Computed values

With r2SCAN, we obtain for Na4MgSi2Se6 (C2) a refractive index n for polarisation along θ = 23° from z, φ = 0° from x of 2.104, a refractive index n for polarisation along θ = 67° from z, φ = 180° from x of 2.163 and a refractive index for light polarized along the b axis of 2.232.

Calculations on CaLaNS (R3m) with r2SCAN yield a refractive index for light polarized perpendicular to the c axis of 2.526 and a n (E ∥ c) of 2.406.

With r2SCAN, we obtain for LaZr3F15 (R3m, No. 160) a refractive index for light polarized perpendicular to the c axis of 1.563 and a n (E ∥ c) of 1.564.

With r2SCAN and r2SCAN+rVV10, we obtain for K2S2 (P-62m, No. 189) a refractive index for light polarized perpendicular to the c axis of 1.655 and a n (E ∥ c) of 1.880.

Calculations on C24H20BCs (I-42m, No. 121) with r2SCAN yield a refractive index for light polarized perpendicular to the c axis of 1.645 and a n (E ∥ c) of 1.628.

With r2SCAN and r2SCAN+rVV10, we obtain for defect chalcopyrite CdAl2Te4 (I-4, No. 82) a refractive index for light polarized perpendicular to the c axis of 2.681 and a n (E ∥ c) of 2.671.

Calculations on BiAlTeCl4 (I-4, No. 82) with r2SCAN and r2SCAN+rVV10 yield a refractive index for light polarized perpendicular to the c axis of 1.993 and a n (E ∥ c) of 1.976.

With r2SCAN, we obtain for CuAlGeSe4 (I-4) a refractive index for light polarized perpendicular to the c axis of 2.902 and a n (E ∥ c) of 2.822.

With r2SCAN, we obtain for Cu2HgSiS4 (Pmn21, No. 31) a refractive index for light polarized along the a axis of 2.853, a refractive index for light polarized along the b axis of 2.750 and a n (E ∥ c) of 2.913.

With r2SCAN and r2SCAN+rVV10, we obtain for B2S2O9 (C2, No. 5) a refractive index n for polarisation along θ = 9° from z, φ = 0° from x of 1.587, a refractive index for light polarized along the b axis of 1.617 and a refractive index n for polarisation along θ = 81° from z, φ = 180° from x of 1.624.

Calculations on Li8SiO6 (P63cm) with r2SCAN yield a refractive index for light polarized perpendicular to the c axis of 1.617 and a n (E ∥ c) of 1.625.

Calculations on Ba2MgZrS5 (Cmc21, No. 36) with r2SCAN yield a refractive index for light polarized along the a axis of 2.469, a refractive index for light polarized along the b axis of 2.404 and a n (E ∥ c) of 2.234.

Calculations on CdGaPS (R3m, No. 160) with r2SCAN yield a refractive index for light polarized perpendicular to the c axis of 2.743 and a n (E ∥ c) of 2.719.

With r2SCAN, we obtain for CuAuGa2O4 (P-6m2) a refractive index for light polarized perpendicular to the c axis of 2.677 and a n (E ∥ c) of 2.257.

With r2SCAN, we obtain for Pb4Zr3TiO12 (I4mm) a refractive index for light polarized perpendicular to the c axis of 2.401 and a n (E ∥ c) of 2.340.

Calculations on Cu3NbTe2Se2 (Cmm2) with r2SCAN and r2SCAN+rVV10 yield a refractive index for light polarized along the a axis of 2.968, a refractive index for light polarized along the b axis of 2.836 and a n (E ∥ c) of 2.849.

With r2SCAN, we obtain for Al4(P2S6)3 (C2, No. 5) a refractive index n for polarisation along θ = 1° from z, φ = 0° from x of 2.036, a refractive index for light polarized along the a axis of 2.544 and a refractive index for light polarized along the b axis of 2.545.

With r2SCAN, we obtain for LN-type ZnTiO3 a refractive index for light polarized perpendicular to the c axis of 2.398 and a n (E ∥ c) of 2.255.

With r2SCAN, we obtain for K2ZnGe2O6 (C2221, No. 20) a refractive index for light polarized along the a axis of 1.655, a refractive index for light polarized along the b axis of 1.685 and a n (E ∥ c) of 1.686.

Calculations on BiCd4O(BO3)3 (Cm, No. 8) with r2SCAN yield a refractive index n for polarisation along θ = 25° from z, φ = 180° from x of 1.973, a refractive index for light polarized along the b axis of 2.004 and a refractive index n for polarisation along θ = 65° from z, φ = 0° from x of 2.020.

Calculations on CuAsO2 (C2, No. 5) with r2SCAN yield a refractive index for light polarized along the b axis of 2.047, a refractive index n for polarisation along θ = 36° from z, φ = 180° from x of 2.206 and a refractive index n for polarisation along θ = 54° from z, φ = 0° from x of 2.247.

Calculations on Ag4SeS (P4mm, No. 99) with r2SCAN yield a refractive index for light polarized perpendicular to the c axis of 2.879 and a n (E ∥ c) of 2.560.

With r2SCAN, we obtain for Ti3Sn2O10 (Cmm2, No. 35) a refractive index for light polarized along the a axis of 2.352, a refractive index for light polarized along the b axis of 2.278 and a n (E ∥ c) of 2.465.

With r2SCAN, we obtain for NH4NaPO3F·H2O (Pc, No. 7) a refractive index n for polarisation along θ = 86° from z, φ = 0° from x of 1.469, a refractive index for light polarized along the b axis of 1.471 and a refractive index n for polarisation along θ = 4° from z, φ = 180° from x of 1.497.